DFT results

pristine (001) facet of C54-type TiSi2, surface Ti atom (bonded to 8 Si, and to Br of the adsorbate; 0.1 Å above the adsorbate-free surface's top heavy atom) beside reacted HBr (split into Br (on Ti) and H (on Si and Ti)), coverage 0.64 × 10¹⁴ cm⁻² | r2SCAN ΔSCF on r2SCAN+rVV10 geometries (remark: its lab check passed, but had no case like this; the thin slab distorts; the surface is metastable, as it has a lower form; other products may be lower) | core-level Ti 2p3/2 binding-energy shift (relative to the substrate's own line) 0.87 eV | initial-state part of the Ti 2p3/2 shift (relative to the substrate's own line) 1.17 eV | final-state (screening) part of the Ti 2p3/2 shift (relative to the substrate's own line) -0.30 eV
gaseous GaBr3(CO), name: tribromo(carbonyl)gallium | r2SCAN-D4//ωB97X-D3(BJ) (remark: not checked against measurements) | vertical ionization energy 9.87 eV | adiabatic ionization energy 9.77 eV | vertical electron affinity 0.63 eV | adiabatic electron affinity 2.19 eV | anion vertical detachment energy 3.14 eV
the gas-phase dissociation PdCl⁻ → Pd⁻ + Cl | ωB97M-V//ωB97X-D3(BJ) (remark: not checked against measurements) | dissociation energy at 0 K 4.52 eV
CF3I adsorbed on silanol-terminated α-cristobalite SiO2(101), 4.9 single (non-geminal) silanols per nm², adsorbed without dissociation, 0.61/nm² | HSE06-D3//r2SCAN+rVV10 (remark: the same calculation in r2SCAN+rVV10 missed its lab check) | adsorption energy (negative if bound) -0.42 eV